## Mg14MnSn (space group Amm2)
DFT (r2SCAN) results
log moment slope with log volume: 0.28
hydrostatic bulk modulus: 42.1 GPa

## monoclinic Na2ZrSiO5 (space group P21/c)
r2SCAN+SOC results
valence spin splitting: 0.00 meV
valence spin splitting coefficient α: 0.00 eV Å
conduction spin splitting: 0.00 meV
conduction spin splitting coefficient α: 0.00 eV Å

## CuPtIrS4 (space group Imma)
DFT (r2SCAN) results
electrons per atom (filled shells, Cu 3d): 9.7
band centre from the valence band top (filled shells, Cu 3d): -2.23 eV
electrons per atom (filled shells, Pt 5d): 8.3
band centre from the valence band top (filled shells, Pt 5d): -4.53 eV
electrons per atom (filled shells, Ir 5d): 7.6
band centre from the valence band top (filled shells, Ir 5d): -2.97 eV

## monoclinic lanthanum disilicide (space group C2/m)
DFT (r2SCAN) results
mean Bader basin volume (La): 23.7 Å³
mean Bader basin volume (Si): 22.1 Å³